First-principles data

C19H15OP in P-1; r2SCAN+rVV10; hole effective mass at 14° from the normal to the bc plane: 12 mₑ; hole mass mh at 13 degrees from [011]: 24 mₑ
GaLa2Mg in P4/mmm; r2SCAN; interband ε2 at 3 eV: 11; interband ε2 at 5 eV: 5.1
Li4Sb2Sn in R-3m; r2SCAN; electron eff. mass (ab plane): 0.23 mₑ; electron effective mass along c: 0.26 mₑ
YbMgGa4 in P-6m2; r2SCAN; avg. Bader vol. (Yb): 16.2 Å³; avg. Bader vol. (Mg): 6.7 Å³; avg. Bader vol. (Ga): 22.7 Å³
Mg5SbSc6 in Cmmm; r2SCAN; magnitude of the Sc spin magnetic moment with spin-orbit coupling: 0.23 μB
K2O4OsRb2 in C2/m; r2SCAN; O 2p orbital occupancy per atom: 5.1; VBM-referenced center of mass of the occupied O 2p partial DOS: -3.38 eV
MoRu6Al5 in Immm; r2SCAN; CIELAB lightness: 76; a* (CIELAB colour): -2; b*: -3; metric chroma C*ab: 4
Ni6GaAl5 in Cmmm; r2SCAN; E_f: -0.62 eV/atom
Li2BiS3 in P-1; r2SCAN shifted to the HSE06 gap; principal refractive index at 589 nm (36° from b): 2.70; refractive index at 19° from [001] at a wavelength of 589 nm: 3.00; refractive index at 589 nm for light polarized at 35° to a: 3.15
Y2Pd2Pt4P in I4/mmm; r2SCAN; CIELAB lightness: 76; a* (CIELAB colour): -1; b*: 0.00; metric chroma C*ab: 1
trigonal silver fulminate (AgCNO) in R-3; r2SCAN; energy above the ground-state hull: 877 meV per atom; E_coh: 4.17 eV/atom; density ρ: 3.76 g/cm³ [measured: density 3.796 g/cm³ (trigonal, single crystal, X-ray density, X-ray diffraction)]
α-trilithium antimonide; r2SCAN; K0: 30 GPa
O15Sc16 in R-3m; r2SCAN; unscreened plasma energy of the conduction electrons: 3.61 eV; lowest unscreened intraband plasma energy over electric-field directions: 3.56 eV; lowest plasmon excitation energy: 4.24 eV; width of the transparency window above the plasmon: 0.00 eV; plasmonic quality factor −ε1/ε2 at 633 nm: 3.7; solar absorptance αs (opaque): 17 %
Ba3ErO9Ru2 in P6_3/mmc; r2SCAN; electron eff. mass (ab plane): 6.6 mₑ
AuBi6Pt in R-3; r2SCAN+rVV10; NN Pt–Bi separation: 2.77 Å; NN Au–Bi separation: 2.89 Å
CaMg2Pt2 in P4/mbm; r2SCAN; D(EF): 0.35 per eV per atom